Task: estimate the HSE06, with the vacuum from r2SCAN+rVV10 result for the (001) surface plane of Ga2S3 in I-4m2, tetragonal.
Answer: HSE06 depth of the valence band maximum below the vacuum level 6.79 eV and EA (HSE06, most stable surface) 4.34 eV

Task: estimate the HSE06, with the vacuum from r2SCAN+rVV10 result for the (110) surface of Cs2NaBiCl6 in Fm-3m (against: GaAs).
Answer: HSE06 depth of the valence band maximum below the vacuum level 7.39 eV and electron affinity (EA) from the HSE06 hybrid functional 2.70 eV

Q: What does HSE06, with the vacuum from r2SCAN+rVV10 give for the (001) surface plane of NaRbO in P4/nmm, tetragonal?
A: The HSE06 depth of the valence band maximum below the vacuum level is 2.10 eV and the electron affinity (EA) from the HSE06 hybrid functional is -1.72 eV.

Q: What does HSE06, with the vacuum from r2SCAN+rVV10 give for the (111) surface plane of Cs2GeCl6 in Fm-3m, cubic?
A: The HSE06 depth of the valence band maximum below the vacuum level is 7.41 eV and the electron affinity (EA) from the HSE06 hybrid functional is 3.95 eV.

Q: What does HSE06, with the vacuum from r2SCAN+rVV10 give for the (100) surface of UTaO5F in P-1?
A: The HSE06 depth of the valence band maximum below the vacuum level is 10.10 eV and the electron affinity (EA) from the HSE06 hybrid functional is 6.15 eV.

Task: estimate the HSE06, with the vacuum from r2SCAN+rVV10 result for the (001) surface of MgNiSb2F16 in P-1.
Answer: HSE06 depth of the valence band maximum below the vacuum level 12.36 eV and electron affinity (EA) from the HSE06 hybrid functional 9.23 eV

Task: estimate the HSE06, with the vacuum from r2SCAN+rVV10 result for the (11-26) surface plane of BiIO6 in R3, rhombohedral.
Answer: HSE06 depth of the valence band maximum below the vacuum level 9.47 eV and EA (HSE06, most stable surface) 6.90 eV

Task: estimate the HSE06, with the vacuum from r2SCAN result for the (10-14) surface plane of ZnScPO in R-3m, rhombohedral.
Answer: HSE06 depth of the valence band maximum below the vacuum level 4.86 eV and electron affinity (EA) from the HSE06 hybrid functional 3.42 eV

Q: What does HSE06, with the vacuum from r2SCAN+rVV10 give for the (0001) surface plane of PbGeO3 in R-3, rhombohedral (against: CdTe)?
A: The HSE06 depth of the valence band maximum below the vacuum level is 5.20 eV and the electron affinity (EA) from the HSE06 hybrid functional is 1.33 eV.

Task: estimate the HSE06, with the vacuum from r2SCAN+rVV10 result for the (110) surface plane of CdBa2TeO6 in Fm-3m, cubic (against: water).
Answer: HSE06 depth of the valence band maximum below the vacuum level 7.10 eV and electron affinity (EA) from the HSE06 hybrid functional 4.12 eV

Task: estimate the HSE06, with the vacuum from r2SCAN+rVV10 result for the (0001) surface of Be2AsI in P-3m1.
Answer: HSE06 depth of the valence band maximum below the vacuum level 2.71 eV and EA (HSE06, most stable surface) 2.00 eV

Task: estimate the HSE06, with the vacuum from r2SCAN+rVV10 result for the (0001) surface plane of Sn5Ga2In2S16 in P-3m1, trigonal.
Answer: HSE06 depth of the valence band maximum below the vacuum level 7.36 eV and EA (HSE06, most stable surface) 6.92 eV

Q: What does HSE06, with the vacuum from r2SCAN+rVV10 give for the (001) surface plane of BiBaO2I in P4/nmm, tetragonal?
A: The HSE06 depth of the valence band maximum below the vacuum level is 7.22 eV and the electron affinity (EA) from the HSE06 hybrid functional is 5.12 eV.

Task: estimate the HSE06, with the vacuum from r2SCAN+rVV10 result for the (0001) surface plane of PbNa2F6 in R-3, rhombohedral.
Answer: HSE06 depth of the valence band maximum below the vacuum level 11.01 eV and electron affinity (EA) from the HSE06 hybrid functional 5.65 eV

Q: What does HSE06, with the vacuum from r2SCAN+rVV10 give for the (0001) surface plane of AsI3 in R-3, rhombohedral?
A: The HSE06 depth of the valence band maximum below the vacuum level is 6.41 eV and the EA (HSE06, most stable surface) is 3.64 eV.

Task: estimate the HSE06, with the vacuum from r2SCAN+rVV10 result for the (11-20) surface plane of Cr2BiLiO8 in R3, rhombohedral.
Answer: HSE06 depth of the valence band maximum below the vacuum level 7.93 eV and EA (HSE06, most stable surface) 4.83 eV

Task: estimate the HSE06, with the vacuum from r2SCAN+rVV10 result for the (001) surface plane of InBr2F in C2/m, monoclinic.
Answer: HSE06 depth of the valence band maximum below the vacuum level 8.07 eV and electron affinity (EA) from the HSE06 hybrid functional 4.16 eV

Task: estimate the HSE06, with the vacuum from r2SCAN+rVV10 result for the (100) surface of InSbO4 in I41md.
Answer: HSE06 depth of the valence band maximum below the vacuum level 8.81 eV and electron affinity (EA) from the HSE06 hybrid functional 6.54 eV

Task: estimate the HSE06, with the vacuum from r2SCAN+rVV10 result for the (001) surface plane of TlSbF8 in P2_1, monoclinic.
Answer: HSE06 depth of the valence band maximum below the vacuum level 12.13 eV and electron affinity (EA) from the HSE06 hybrid functional 8.23 eV

Q: What does HSE06, with the vacuum from r2SCAN give for the (100) surface of TlAlSiS4 in P2?
A: The HSE06 depth of the valence band maximum below the vacuum level is 4.83 eV and the electron affinity (EA) from the HSE06 hybrid functional is 1.87 eV.

Task: estimate the HSE06, with the vacuum from r2SCAN+rVV10 result for the (0001) surface plane of PbSbO3Cl in R-3, rhombohedral.
Answer: HSE06 depth of the valence band maximum below the vacuum level 8.24 eV and EA (HSE06, most stable surface) 4.24 eV

Q: What does HSE06, with the vacuum from r2SCAN+rVV10 give for the (0001) surface plane of Li4B3N3Te2 in P321, trigonal?
A: The HSE06 depth of the valence band maximum below the vacuum level is 4.34 eV and the electron affinity (EA) from the HSE06 hybrid functional is 0.95 eV.

Task: estimate the HSE06, with the vacuum from r2SCAN+rVV10 result for the (10-10) surface plane of Tl3OBr in P6_3/mmc, hexagonal.
Answer: HSE06 depth of the valence band maximum below the vacuum level 5.07 eV and EA (HSE06, most stable surface) 3.22 eV

Task: estimate the HSE06, with the vacuum from r2SCAN result for the (0001) surface of TlAlO2 in R32.
Answer: HSE06 depth of the valence band maximum below the vacuum level 5.51 eV and electron affinity (EA) from the HSE06 hybrid functional 2.04 eV

Q: What does HSE06, with the vacuum from r2SCAN+rVV10 give for the (0001) surface plane of ZnThPN in R-3m, rhombohedral?
A: The HSE06 depth of the valence band maximum below the vacuum level is 5.03 eV and the electron affinity (EA) from the HSE06 hybrid functional is 3.20 eV.

Task: estimate the HSE06, with the vacuum from r2SCAN+rVV10 result for the (110) surface plane of HgMgGeS4 in I-4, tetragonal (against: ZnO).
Answer: HSE06 depth of the valence band maximum below the vacuum level 7.11 eV and electron affinity (EA) from the HSE06 hybrid functional 4.44 eV

Q: What does HSE06, with the vacuum from r2SCAN give for the (10-10) surface of AuInO2 in P63/mmc (against: TiO2)?
A: The HSE06 depth of the valence band maximum below the vacuum level is 5.84 eV and the electron affinity (EA) from the HSE06 hybrid functional is 4.78 eV.

Task: estimate the HSE06, with the vacuum from r2SCAN result for the (11-20) surface plane of AlScLa2O6 in R-3, rhombohedral (against: InP).
Answer: HSE06 depth of the valence band maximum below the vacuum level 7.10 eV and electron affinity (EA) from the HSE06 hybrid functional 1.04 eV

Task: estimate the HSE06, with the vacuum from r2SCAN+rVV10 result for the (001) surface plane of TiLi4S4 in I-42m, tetragonal.
Answer: HSE06 depth of the valence band maximum below the vacuum level 7.91 eV and EA (HSE06, most stable surface) 4.46 eV

Q: What does HSE06, with the vacuum from r2SCAN+rVV10 give for the (110) surface of GaTi4VO12 in Cmm2?
A: The HSE06 depth of the valence band maximum below the vacuum level is 8.57 eV and the electron affinity (EA) from the HSE06 hybrid functional is 6.01 eV.

Task: estimate the HSE06, with the vacuum from r2SCAN+rVV10 result for the (001) surface plane of NaTe2O4Cl in P4/mmm, tetragonal.
Answer: HSE06 depth of the valence band maximum below the vacuum level 8.16 eV and electron affinity (EA) from the HSE06 hybrid functional 6.78 eV

Task: estimate the HSE06, with the vacuum from r2SCAN+rVV10 result for the (001) surface plane of ThNI in P4/nmm, tetragonal.
Answer: HSE06 depth of the valence band maximum below the vacuum level 6.52 eV and EA (HSE06, most stable surface) 2.80 eV